When the (100) surface of beta-WB (Cmcm) (4.7 Å film) is calculated with PBEsol, the work function φ is 4.71 eV.

When a (111)-oriented film of Mg8SiSn3 (ca. 12 Å thick, outermost magnesium exchanged for cadmium) is calculated with PBEsol, the work function φ is 3.94 eV.

We ran HSE06 on a (10-10)-oriented Pd6Ge2S surface (P-62m) (12.0 Å slab) and found that its work function φ is 4.64 eV.

When Bi substituting for Te (site 1 of 3) in a sheet of WMoSeTe3 (1 in 18) is calculated with TM (remark: doubtful), the work function φ is 5.07 eV.

We ran rev-vdW-DF2 on the (100) surface of Ca4Pd2N (I4/mmm) (4.7 Å film) and found that its work function φ is 2.79 eV.

We ran rMS-RPBEl on a (001)-oriented CaPtSi surface (P2_13) (9.5 Å slab) and found that its work function φ is 3.61 eV.

We ran PBEsol on a (10-10) film of Ca2Pd4InSn (about 8 Å thick, with Mg for the outermost Ca) and found that its work function φ is 4.01 eV.

When a (11-20)-oriented BaYPd2Ga2 surface (P-3m1) (6.8 Å slab) is calculated with HSE06, the work function φ is 3.12 eV.

We ran PBEsol on a (100)-oriented CrRu3 surface (Imm2) (8.0 Å slab) and found that its work function φ is 4.42 eV.

When a (001)-oriented Ir2Co surface (C2/m) (12.0 Å slab) is calculated with optPBE-vdW, the work function φ is 5.44 eV.

When a (11-20)-oriented Zr2PtPdGa2 surface (P-6m2) (11.2 Å slab) is calculated with r²SCAN+SOC, the work function φ is 4.57 eV.

We ran LDA on a two-dimensional (2D) nanosheet of Pt2Se3Te (C2/m) (3-layer stack) and found that its work function φ is 4.87 eV.

We ran v2-sregTM on a (110)-oriented MoPt4 surface (I4/mmm) (7.7 Å slab) and found that its work function φ is 5.16 eV.

We ran r²SCAN+SOC on the (100) surface of WPd3 (Pmmn) (9.0 Å film) and found that its work function φ is 5.07 eV.

When a (11-20) film of Mg4Pt2GaGe (about 11 Å thick (on the ordered crystal's own axes), with Hg for the outermost Mg) is calculated with r2SCAN, the work function φ is 4.50 eV.

When a (101)-oriented Hf3Ge2 surface (P4/mbm) (4.9 Å slab) is calculated with HSE06, the work function φ is 4.19 eV.

We ran r2SCAN on a (010)-oriented Hf2ZrRhAu2Al3 surface (Amm2) (17.4 Å slab) and found that its work function φ is 3.68 eV.

We ran PBEsol on a (001)-oriented InTeS surface (Cmcm) (14.2 Å slab) and found that its work function φ is 4.83 eV.

When a (110)-oriented YSc4 surface (I4/mmm) (7.0 Å slab) is calculated with r2SCAN, the work function φ is 2.88 eV.

We ran BEEF-vdW on a (10-11)-oriented Pd6AuIn8 surface (R-3) (12.5 Å slab) and found that its work function φ is 4.49 eV.

We ran r²SCAN+SOC on a (110)-oriented Y4HfN5 surface (I4/m) (10.7 Å slab) and found that its work function φ is 1.83 eV.

We ran r2SCAN on a (110)-oriented Hf3MnIr2 surface (P4/mmm) (9.2 Å slab) and found that its work function φ is 4.07 eV.

We ran WC on the (010) surface of Ba2CaTaO6 (C2/m) (8.9 Å film) (remark: doubtful) and found that its work function φ is 5.45 eV.

We ran HISS on a (10-10)-oriented InSbTe2 surface (R-3m) (3.8 Å slab) and found that its work function φ is 4.97 eV.

We ran optPBE-vdW on a (001)-oriented Ni4Al surface (Imma) (5.9 Å slab) and found that its work function φ is 4.58 eV.

When a (311)-oriented film of AuAl2 (ca. 13 Å thick, outermost aluminum exchanged for indium) is calculated with HSE06, the work function φ is 4.50 eV.

When a (110)-oriented NiZn13 surface (C2/m) (12.0 Å slab) is calculated with HSE06, the work function φ is 4.45 eV.

When a (110)-oriented Ir4CuAl5 surface (P4/mmm) (8.4 Å slab) is calculated with rev-vdW-DF2, the work function φ is 5.30 eV.

When a (100)-oriented CuSn4 surface (P4/nbm) (12.6 Å slab) is calculated with HSEsol+SOC (remark: doubtful: the cells may differ in a second way, such as a distortion that only some of them made, so their differences needn't come from the stated change), the work function φ is 4.21 eV.

We ran r2SCAN on a (100)-oriented PtB surface (I4/mmm) (5.7 Å slab) (remark: doubtful) and found that its work function φ is 4.98 eV.

When the (11-20) surface of BaPdAgZn (R3m) (11.2 Å film) is calculated with optB86b-vdW, the work function φ is 3.25 eV.

We ran PBEsol on a (100)-oriented TaMoO4 surface (I4_1md) (10.3 Å slab) (remark: doubtful: the cell isn't fully relaxed) and found that its work function φ is 4.30 eV.